{"compound": "Co₄PtNi", "space_group": "P6/mmm", "method": "r2SCAN+rVV10", "density of states within about 0.2 eV of the Fermi level [states/eV per atom]": 0.716, "spin polarisation near the Fermi level [%]": -63.49, "largest spin moment on one atom [μB]": 2.097}